Simulation summary

Crystal & Space group & Case & experiment & Method & Result \\
\hline
Ba4La3H17 & R-3 & - & - & r2SCAN+rVV10 & formation energy -0.66 eV atom⁻¹ \\
SrZnAsH & P4/nmm & - & - & r2SCAN & formation energy of the most stable exchange antisite pair 3.48 eV \\
FeTaO4 (iron(III) tantalate) & #109 & - & FeTaO4 (P42/mnm): ordered moment = 2.96 μB (for Fe, 77 K) & HSE06 & largest site-resolved magnetic moment 4.05 Bohr magnetons; μ_0M_s 0.00 T; energy advantage of parallel spin alignment over the best alternative arrangement -83 meV per magnetic atom \\
AcP (actinium phosphide) & #225 & - & - & r2SCAN+rVV10 & net magnetic moment μ 0.00 Bohr magnetons per atom \\
FeAl(PO4)2 & #5 & - & - & r2SCAN+U & largest site-resolved magnetic moment 3.86 Bohr magnetons; μ_0M_s 0.00 T; energy advantage of parallel spin alignment over the best alternative arrangement -5 meV per magnetic atom \\
Zr2OsPd2Cd2 & #139 & (001) surface plane, slab: large & - & r2SCAN & r2SCAN E_ad(CO) -0.21 eV \\
HgZn2O3 & Fdd2 & - & - & HSE06 & theoretical band-gap energy 0.91 eV \\
Cu7InAl6O14 & #148 & - & - & r2SCAN & density 5.39 g/cc; decomposition energy (negative if stable) 36 meV/atom; E_coh 5.37 eV atom⁻¹ \\
Fe5O6 & #1 & - & - & r2SCAN+U+rVV10 & net magnetic moment μ 0.00 Bohr magnetons per atom \\
Sn(PO4)(OH)·H2O & #14 & - & - & r2SCAN & bulk modulus 63 GPa \\
Si6O11S2 & #5 & - & - & HSEsol & net magnetic moment μ 0.00 Bohr magnetons per atom \\
Ba6Hf5TiO18 & #38 & (010) surface plane & - & r2SCAN & surface energy per unit area 1.42 J/m² \\
Pt8Te7 & #160 & (0001) surface plane, slab: large & - & the study of adsorption in BEEF-vdW (on RPBE's structures) & standard deviation σ_BEEF of the binding energy of adsorbed OH 0.43 eV; standard deviation σ_BEEF of the binding energy of adsorbed OOH 0.47 eV; BEEF-vdW error estimate for the adsorption energy of OH relative to that of OOH 0.23 eV \\
Zr2TiSi & #86 & (101) surface plane & - & r2SCAN & surface energy per unit area 1.77 J/m² \\
Hf2GeSiO8 & P-1 & - & - & r2SCAN & formation energy -3.10 eV atom⁻¹ \\
Ba4Bi6O19 & #197 & - & - & r2SCAN & elastic shear modulus 39 GPa; Young modulus 97 GPa \\